We ran HSE06 on ScKSiSe2S2 (P21, no. 4) and found that its calculated smallest direct gap is 3.024 eV and its hole mass (harmonic mean over directions) is 1.250 m_e.